{"compound": "bromine-passivated Ge(100)-2×1 surface with one bromine atom on each dimer atom", "system": "etch step (*Ge)GeBr3 → *GeBr + GeBr2(g) (GeBr2 leaving; once the site has reacted with 2 Br2), 1.28 nm² slab model", "method": "r²SCAN+rVV10", "remark": "this method missed its lab check on barriers; includes the strain of a crowded layer; other bonds change too", "overall energy barrier (largest increase from any state to a subsequent one, including desorption) [eV]": 0.38}
{"compound": "amorphous In-Ga-O with In:Ga = 1:2", "system": "Ga atom (bonded to 4 O; 3.31 Å from the defect) at an O vacancy holding one H (charge -1; as H on metal; the missing O was bonded to 4 Ga; nearest metals Ga at 1.7 Å, Ga at 2.0 Å, Ga at 2.2 Å, Ga at 2.2 Å and Ga at 3.3 Å)", "method": "DFT-r2SCAN", "remark": "such values missed their lab check; a learned potential made the glass; it may ionize in a larger cell; metals trap two of the electrons, and in HSE06 such forms are almost never as stable as charge +1", "C_Q(⁷¹Ga) [MHz]": 6.9, "asymmetry parameter of the nuclear quadrupole interaction": 0.76}
{"compound": "β-Si3N4", "system": "B–C complex (B_Si–C_Si), energetically preferred configuration in each charge state", "method": "DFT-HSE06", "remark": "the supercell may bias an open shell's anisotropy; not checked against measurements", "dE_f/dε for biaxial strain in the (001) plane, tension positive, q = 0 [meV/%]": 121, "lowest slope of formation energy vs. tensile strain among defect orientations, uniaxial stress along [100], charge 0 [meV/%]": -27, "strain derivative of the defect formation energy for uniaxial stress along [100] (tensile strain positive), charge state 0, maximum over defect orientations [meV/%]": 151}
{"compound": "initially bare TiN(100), after replacing 8.4 N per nm² by 2 O each", "system": "reaction N(surface) + 2 H2O(g) → 2 O(surface) + NH3(g) + 1/2 H2(g), 0.71 nm² cell", "method": "rev-vdW-DF2//r²SCAN+rVV10", "remark": "not checked against measurements; a rebuilt layer, which a real surface needn't reach", "mean differential reaction energy over the range from zero to this coverage [eV]": -2.08, "ΔEr averaged over the coverage interval starting at 5.6 nm⁻² and ending at this coverage [eV]": -2.40}
{"compound": "gas-phase reaction Ru(acac)2(cod) + NH3 → Ru(NH2)(acac)(cod) + Hacac", "system": "acac: acetylacetonato, cod: 1,5-cyclooctadiene", "method": "PBE0-D3(BJ)", "remark": "not checked against measurements", "reaction enthalpy ΔHr at T = 298 K [kJ/mol]": 115.7, "reaction entropy change at 298 K, 1 bar [J/(mol K)]": 60}
{"compound": "Σ11 (77-1)/(-5-57)[1-10] asymmetric tilt grain boundary in rock-salt MgO", "method": "DFT-r2SCAN", "r_max of interstitial sites (site centre to nearest nucleus) [Å]": 2.21}
{"compound": "wurtzite AlN(0001) thin film sandwiched between NbN(110) electrodes under short-circuit conditions", "system": "8 cation planes thick, rock-salt NbN strained to fit the film, abrupt single-domain model, at the interface that the polarization points toward", "method": "r²SCAN+rVV10", "remark": "not checked against measurements", "distance between the film's outermost cation plane and the first electrode plane [Å]": 2.19, "vertical buckling in the electrode's terminating layer at the interface [Å]": 0.61, "areal charge density σ of the nearer electrode half from Bader analysis [e/nm²]": -4.62, "mean Bader charge on the outermost nitrogen atoms of the film [e]": -2.39, "max. height of film N above the film's terminating cation layer [Å]": -0.40}
{"compound": "gaseous CH2CNH", "method": "PBE0-D3(BJ)", "r(C–H) [Å]": 1.08, "C-C distance [Å]": 1.30, "r(C–N) [Å]": 1.22, "r(N–H) [Å]": 1.02}
{"compound": "4H-SiC", "space_group": "P63mc", "system": "Fe on C's site, 4H polytype, quasi-cubic (k) C site, neutral, Fe relaxed off the site, like an interstitial beside a vacancy, averaged over directions", "method": "HSE06 (partly with r²SCAN force constants) + T-matrix and Boltzmann transport", "remark": "the same calculation in r2SCAN missed its lab check; from a small supercell, whose images affect the defect strongly", "concentration of defects at which the phonon thermal conductivity at 300 K falls by 10% [cm⁻³]": 1.7e+18, "concentration of defects at which the phonon thermal conductivity at 300 K falls by 50% [cm⁻³]": 3.4e+19}
{"compound": "SiMe4 adsorbed on Si(111), with one CH3 on each top Si atom", "system": "molecularly adsorbed at 0.87 per nm²", "method": "r²SCAN+rVV10", "remark": "not checked against measurements", "adsorption energy, negative when adsorption is favourable [eV]": -0.28}
{"compound": "gaseous ClF", "system": "name: chlorine monofluoride", "method": "CCSD(T)//ωB97X-D3(BJ)", "remark": "not checked against measurements", "VIE [eV]": 12.68, "adiabatic ionization potential [eV]": 12.58, "VEA [eV]": 0.34, "electron affinity E(optimized neutral) − E(optimized anion) [eV]": 2.24, "vertical electron detachment energy of the anion [eV]": 4.08}
{"compound": "wurtzite AlN", "system": "Be–vacancy complex (Be_Al–V_Al), overall spin moment 2 μB when the defect charge is +2, 1 μB when it is +1", "method": "HISS", "remark": "the same atoms are lower as another defect; such values missed their lab check", "Franck–Condon relaxation energy in charge state +2 after a vertical transition from charge state +1 [eV]": 0.89, "Huang–Rhys factor in charge state +2, starting from the geometry of charge state +1": 12, "1D effective phonon energy ħΩ, charge +2, +2/+1 CCD [meV]": 66, "Franck–Condon relaxation energy in charge state +1 after a vertical transition from charge state +2 [eV]": 0.88, "Huang–Rhys factor in charge state +1, starting from the geometry of charge state +2": 12, "1D effective phonon energy ħΩ, charge +1, +2/+1 CCD [meV]": 69}
{"compound": "isolated neutral B–Tl atom pair", "system": "lowest electronic state found, head-on collision, vs. center-of-mass energy", "method": "scalar-relativistic LDA", "remark": "not checked against measurements", "r_min at 300 eV [Å]": 0.646, "r_min at 1000 eV [Å]": 0.4339, "r_min at 3000 eV [Å]": 0.2834}
{"compound": "InGaZnO4 (amorphous, low density, 4.75 g/cm³)", "system": "O atom (bonded to 2 In, 1 Ga and 1 Zn; 3.70 Å from the defect) at an O vacancy holding one H (charge -1; as H on metal; the missing O was bonded to 1 In, 1 Ga and 1 Zn; nearest metals Zn at 1.6 Å, Ga at 2.0 Å, In at 2.5 Å, Ga at 3.2 Å and Zn at 3.7 Å)", "method": "DFT-r2SCAN", "remark": "such values missed their lab check; a learned potential made the glass; metals trap two of the electrons, and in HSE06 such forms are almost never as stable as charge +1; the sign means little, as η is near 1", "NQCC C_Q for ¹⁷O [MHz]": -2.56, "asymmetry parameter of the nuclear quadrupole interaction": 0.96}
{"compound": "Ruddlesden–Popper (RP) compound Sr3Ti2O7", "system": "(001) film at +2% biaxial strain, space group Cmc21", "method": "DFT-PBEsol", "remark": "not checked against measurements; functionals give different space groups", "ω_min of the optical phonons at Γ (24-atom cell, nonanalytic term excluded) [1/cm]": 61, "frequency of the highest zone-center optical mode (24 atoms per cell, no LO/TO splitting) [1/cm]": 781}
{"compound": "bare wz-ZnO(10-10)", "system": "ligand transfer O* + CF4 → O-CF3* + F*, which hands F to a top Zn atom (originally bonded to 3 O), A = 1.34 nm² per surface cell", "method": "RPBE//r²SCAN+rVV10", "remark": "not checked against measurements", "adsorption energy before reaction (negative if bound) [eV]": 0.18, "ΔE from the separated reactants to the product [eV]": -0.79}
{"compound": "bcc Ta", "system": "substitutional Pd", "method": "DFT-PBEsol", "remark": "this method missed its lab check", "formation energy change ΔE_form for a -1.5% hydrostatic change in cell volume [meV]": -72, "formation energy change ΔE_form for a +1.5% hydrostatic change in cell volume [meV]": 69, "change in defect formation energy at -2% biaxial strain in the (110) plane [meV]": -99, "change in defect formation energy at +2% biaxial strain in the (110) plane [meV]": 80, "change in defect formation energy at -1% strain under uniaxial stress along [100] [meV]": -13, "change in defect formation energy at +1% strain under uniaxial stress along [100] [meV]": 11}
{"compound": "transition state for gas-phase oxidative addition of Si2H6 to Pt(CH2CHCH2)2 to give Pt(CH2CHCH2)2(SiH3)2", "system": "singlet reaction channel", "method": "ωB97X-D3(BJ)", "breaking-bond distance r(Si–Si) [Å]": 2.43, "Mayer bond order of the breaking Si-Si bond": 0.83, "d(Pt–Si) of the forming bond [Å]": 2.69, "Pt–Si Mayer bond order (forming bond)": 0.30}
{"compound": "amorphous In-Ga-Zn oxide (In:Ga:Zn = 3:1:2)", "system": "In atom (bonded to 5 O at 2.07 to 2.18 Å) (the higher in coupling of 2 such), defect-free, quenched sample 5", "method": "r²SCAN with semicore states", "remark": "such values missed their lab check, which had only other elements; a learned potential made the glass", "¹¹⁵In NQCC (C_Q) [MHz]": 233}
{"compound": "isolated neutral Ga–Os atom pair", "system": "most stable electronic state found, E = 0 for the dissociated atoms", "method": "scalar-relativistic CCSD(T)", "remark": "not checked against measurements; lacks spin-orbit coupling, which matters here; less sure, as one determinant describes the pair poorly", "interatomic potential energy U(r) at r = 1.3 Å [eV]": 44.43, "interatomic potential energy U(r) at r = 1.4 Å [eV]": 28.29, "interatomic potential energy U(r) at r = 2 Å [eV]": -0.751}
{"compound": "reaction SiHBr2* → SiHBr* + Br* on Si-terminated ZrSi2(021) (axes c < a < b)", "method": "RPBE//rev-vdW-DF2", "reaction barrier measured from the adsorbed reactant [eV]": 0.61}
{"compound": "product complex for the gas-phase abstraction reaction TiCl4 + SiCl3 → TiCl3 + SiCl4", "system": "doublet state", "method": "r²SCAN-D4//ωB97X-D3(BJ)", "remark": "not checked against measurements", "ΔH(298 K) relative to separated reactants [kJ/mol]": -55.9}
{"compound": "F on O's site in amorphous In-Zn oxide (In:Zn = 1:2)", "system": "at an O site originally bonded to Zn at 1.92 Å, Zn at 1.99 Å, Zn at 2.06 Å, In at 2.28 Å, Fermi level at the conduction band minimum, against ½F2 and ½O2", "method": "DFT-r2SCAN", "remark": "a learned potential made the glass; not checked against measurements; one site in one model; includes a lasting rearrangement of the glass", "defect formation energy, q = +1 [eV]": -1.57}
{"compound": "Ir", "space_group": "Fm-3m", "system": "B migration by the interstitial mechanism", "method": "RPBE + harmonic transition-state theory on rescaled r²SCAN geometries and vibrations", "remark": "the same calculation in r2SCAN missed its lab check on diffusivities", "base-10 logarithm of the diffusivity D (m²/s) at 100 °C": -36.0, "base-10 logarithm of the diffusivity D (m²/s) at 400 °C": -22.6, "base-10 logarithm of the diffusivity D (m²/s) at 800 °C": -16.4, "activation energy for diffusion from the Arrhenius slope at 400 °C [eV]": 2.22, "common logarithm of the diffusion frequency factor D₀ in m²/s at 400 °C": -6.0}